Bi2SbSe5 (C2/m) was studied in r2SCAN+rVV10, where its density equals 6.47 g/cm³, its energy above competing phases equals 24 meV/atom and its cohesive energy equals 3.02 eV/atom. Hf2TiO3 (P-62m) was studied in r2SCAN+rVV10, where its density equals 10.66 g/cm³, its energy above competing phases equals 128 meV/atom, its cohesive energy equals 7.29 eV/atom and its states at Fermi level equals 0.03 per eV per atom. monoclinic F3 Li6 Mn2 O5 (C2/m, no. 12) was studied in r2SCAN+U, where its density equals 3.58 g/cm³ and its energy above competing phases equals 23 meV/atom. orthorhombic Co2 Lu1 Tl1 (Pmma, no. 51) was studied in PBEsol, where its density equals 12.13 g/cm³ and its states at Fermi level equals 1.29 per eV per atom. Within r2SCAN, cubic Be1 Co1 Fe2 (F-43m, no. 216) is found to have a density of 7.15 g/cm³, an energy above competing phases of 177 meV/atom, a cohesive energy of 4.49 eV/atom and a states at Fermi level of 0.75 per eV per atom. trigonal Ag1 Fe2 Ge1 (P-3, no. 147) was studied in r2SCAN, where its density equals 8.49 g/cm³, its energy above competing phases equals 55 meV/atom, its cohesive energy equals 4.01 eV/atom and its states at Fermi level equals 0.49 per eV per atom. tetragonal O6 Ru1 Ti2 (P-421m, no. 113) was studied in r2SCAN+U, where its density equals 5.14 g/cm³ and its energy above competing phases equals 29 meV/atom. SrCrTiO6 (P-1) was studied in r2SCAN, where its density equals 3.99 g/cm³, its energy above competing phases equals 48 meV/atom and its cohesive energy equals 5.76 eV/atom. hexagonal F2 Pb1 (P-62m, no. 189) was studied in r2SCAN, where its density equals 8.75 g/cm³, its energy above competing phases equals 19 meV/atom and its cohesive energy equals 4.06 eV/atom. When F2 Pb1 (phase not stated) is measured, the density is 8.37 g/cm³ (given as specific gravity) and the cohesive energy is 244.2 kcal/mol (experimental atomization energy per formula unit). Within r2SCAN+rVV10, monoclinic Ag1 Au2 P5 Ti1 (C2/m, no. 12) is found to have a density of 7.60 g/cm³, an energy above competing phases of 89 meV/atom, a cohesive energy of 4.01 eV/atom and a states at Fermi level of 0.16 per eV per atom. Within r2SCAN, orthorhombic Be1 H7 K1 Os1 (C2221, no. 20) is found to have a density of 3.56 g/cm³, an energy above competing phases of -65 meV/atom and a cohesive energy of 3.16 eV/atom. Within r2SCAN+rVV10, GeAs2Se5 (P-421m) (no spin) is found to have a density of 4.48 g/cm³ and a cohesive energy of 3.09 eV/atom.